Calculated properties

crystal & space group & functional & remark & result & lab value \\
\hline
C$_{24}$H$_{44}$N$_{2}$O$_{4}$ & P$\bar{1}$ & HSE06 & - & calculated minimum direct energy gap 4.79 eV; calculated E$_{gap}$ with SO coupling 4.77 eV & - \\
Mg$_{2}$Pd$_{3}$Cu intermetallic & P$\bar{3}$m1 & r2SCAN & - & density of states at the Fermi level 0.29 per eV per atom & - \\
Zr$_{3}$Ta intermetallic & Cmcm & r2SCAN & - & hyperbolic bandwidth 0.00 eV; absorptive part ε$_{2}$ of the interband dielectric function averaged from 800 to 2500 nm 55 & - \\
NaCdAlF6 & Pnma & r2SCAN & - & E(VB) − E(VB−1) 0.00 eV & - \\
Ti$_{2}$VAl intermetallic & P4/mmm & r2SCAN & - & logarithmic derivative of the magnetic moment with respect to volume 1.76; bulk modulus (K) 125 GPa & - \\
Ir4PdB4 & P-1 & r2SCAN & - & Fermi-level DOS projected onto Ir 5d orbitals (per eV per Ir atom) 0.47; Fermi-level DOS projected onto Pd 4d orbitals (per eV per Pd atom) 0.29; Fermi-level DOS projected onto B 2p orbitals (per eV per B atom) 0.10 & - \\
potassium praseodymium holmium oxide (K$_{3}$Pr$_{2}$HoO$_{6}$) & C2/m & r²SCAN shifted to the HSE06 gap & 4f levels left out & photon energy at which the direct absorption coefficient reaches 1 μm⁻¹ 5.27 eV; calculated absorption threshold measured from the band-gap energy 0.10 eV; photon energy at which the direct absorption coefficient reaches 10 μm⁻¹ 5.51 eV; direct optical absorption coefficient α at λ = 589 nm 0.00 per μm; theoretical maximum power conversion efficiency of a 0.5 μm thick solar cell from direct absorption 0.0 % & - \\
18H-SiC & - & GW (G0W0 from r²SCAN) & - & calculated VBM–CBM gap 3.2 eV & SiC (6H, P63mc): band gap 3.0 eV (indirect) \\
lead manganese fluoride (PbMn$_{2}$F$_{8}$) & I$\bar{4}$2m & r²SCAN+U & - & F 2p electron count per atom (filled states) 5.6; occupied F 2p band centre relative to the VBM -3.55 eV & - \\
F12 Mg1 Sb2 & C2 & HSE06 & - & calculated VBM–CBM gap 6.9 eV & - \\
KHC$_{5}$O$_{4}$S$_{2}$ & P2$_{1}$/c & r²SCAN+rVV10 & - & average volume of potassium atoms by Bader partitioning 19.6 Å3; average volume of hydrogen atoms by Bader partitioning 1.2 Å3; average volume of carbon atoms by Bader partitioning 7.6 Å3; average volume of oxygen atoms by Bader partitioning 16.9 Å3; average volume of sulfur atoms by Bader partitioning 24.1 Å3 & - \\
BaRh$_{2}$In$_{2}$ intermetallic & P4/nmm & r2SCAN & metallic, and in good metals electrons carry most of the heat & ratio of bulk modulus to shear modulus 3.92; longitudinal elastic wave velocity (v$_{l}$) 3.66 km/s; transverse sound velocity 1.60 km/s; Debye velocity 1.80 km/s; Debye temperature θ$_{D}$ 187 K; theoretical minimum κ$_{L}$ 0.46 W m-1 K-1 & - \\
rubidium mercury indium iodide (RbHgInI$_{4}$) & C2/m & r²SCAN+rVV10 & - & In 5p electron count per atom (filled states) 1.7; I 5p electron count per atom (filled states) 5.3; occupied I 5p band centre relative to the VBM -2.05 eV & - \\
radium titanium oxide (RaTiO$_{3}$) & Pm$\bar{3}$m & r²SCAN shifted to the HSE06 gap & - & photon energy at which the direct absorption coefficient reaches 10 μm⁻¹ 3.54 eV; direct optical absorption coefficient α at λ = 589 nm 0.00 per μm; theoretical maximum power conversion efficiency of a 0.5 μm thick solar cell from direct absorption 4.0 % & - \\
Mg$_{2}$FePt$_{5}$ intermetallic & Pbam & r2SCAN & - & shear modulus μ 70.6 GPa; Young's modulus 188 GPa; ν 0.33; crystal density 15 g/cc; bulk modulus (K) 187 GPa; A$_{U}$ 0.87 & - \\
ScAuAl4Ge2 & R-3m & r2SCAN & - & single-crystal elastic constant C11 173 GPa; single-crystal elastic constant C12 71.4 GPa; single-crystal elastic constant C13 47.2 GPa; single-crystal elastic constant C33 162 GPa; single-crystal elastic constant C44 52.3 GPa; single-crystal elastic constant C14 10.0 GPa & - \\
Fr2LaInBr6 & Fm-3m & HSE06 & - & calculated VBM–CBM gap 3.3 eV & - \\
potassium lithium lead oxide (K$_{3}$LiPb$_{2}$O$_{6}$) & C2/m & r2SCAN & - & calculated smallest direct gap including spin–orbit coupling (SOC) 2.13 eV & - \\
rubidium copper thorium selenide (RbCuThSe$_{3}$) & Cmcm & r²SCAN+rVV10 & - & m$_{e}$* 0.96 m_e & - \\
As1 Ga4 Sb3 & P$\bar{4}$3m & r²SCAN+rVV10 & - & calculated VBM–CBM gap 0.1 eV & GaAs0.25Sb0.75 (alloy, F-43m): band gap 0.68 eV (polycrystal, 300 K, optical) \\
barium palladium antimonide (Ba$_{2}$Pd$_{5}$Sb$_{4}$) & Fmmm & r²SCAN+rVV10 & - & bare conduction-electron plasma energy E$_{p}$ 2.96 eV; lowest bare plasma energy over all polarisations 2.88 eV; energy of the lowest-lying plasmon 11.46 eV; solar absorptance of an opaque sample 49 %; T$_{lum}$ (film thickness 10 nm) 37 %; hyperbolic bandwidth 0.00 eV & - \\
Cu2 Hg1 S2 Sn1 Te2 & C2 & r²SCAN+rVV10 & - & Sn 5p electron count per atom (filled states) 2.1; Te 5s electron count per atom (filled states) 1.8; barycentre of the filled part of the Te 5s band referenced to the Fermi energy -11.78 eV; Te 5p electron count per atom (filled states) 4.6; barycentre of the filled part of the Te 5p band referenced to the Fermi energy -3.21 eV; S 3p electron count per atom (filled states) 4.8 & - \\
GaSb & P42/mnm & r²SCAN+rVV10 & - & E(VB) − E(VB−1) 0.00 eV & - \\
La2Ir2In3 & C2/m & r2SCAN & - & electronic density of states N(E$_{F}$) with SO coupling 0.54 per eV per atom & - \\
CaNiAl intermetallic & Pnma & r2SCAN & - & volume 19 A^3/atom & - \\
Cs1 H5 Si1 & Imma & r2SCAN & - & EFG V$_{zz}$ (Cs) 8.62 ×10²¹ V/m²; asymmetry parameter of the electric field gradient at Cs 0.37; magnitude of e²qQ/h at the Cs site 0.715 MHz; highest NQR transition frequency for Cs 0.151 MHz; EFG V$_{zz}$ (Si) -2.30 ×10²¹ V/m²; asymmetry parameter of the electric field gradient at Si 0.74 & - \\
Ce1 F1 I2 & P6$_{3}$/mmc & r²SCAN+rVV10 & - & E_above_hull 0.0 meV/atom; energy of cohesion 4.65 eV per atom; crystal density 5.62 g/cc; formation energy with SOC -2.602 eV per atom & - \\
niobium selenide (NbSe$_{3}$) & Cmcm & r²SCAN+rVV10 & - & average Nb Bader charge 1.66 e; average Se Bader charge -0.55 e & - \\
Ni$_{3}$Cu intermetallic & P$\bar{6}$m2 & r2SCAN & - & EFG V$_{zz}$ (Cu) -0.25 ×10²¹ V/m²; asymmetry parameter of the electric field gradient at Cu 0.00; magnitude of e²qQ/h at the Cu site 1.33 MHz; highest NQR transition frequency for Cu 0.663 MHz & - \\
La8GaBi5 & I-4 & r²SCAN+rVV10 & - & formation enthalpy -1.0 eV per atom & - \\
barium iron aluminum oxide (Ba$_{3}$Fe$_{2}$AlO$_{9}$) & P$\bar{3}$m1 & r2SCAN & - & site-averaged Fe spin moment (incl. induced contributions) 3.74 μB & - \\
V$_{3}$Rh$_{3}$Pd$_{2}$ intermetallic & Immm & r2SCAN & - & plasma energy 3.51 eV; RMS Fermi velocity 2.87 ×10⁵ m/s; product of resistivity and mean free path 12.7 ×10⁻¹⁶ Ω m²; minimum plasma energy ħω_p 2.58 eV; maximum plasma energy ħω_p 4.09 eV; figure of merit ρλ along the optimal transport axis 9.37 ×10⁻¹⁶ Ω m² & - \\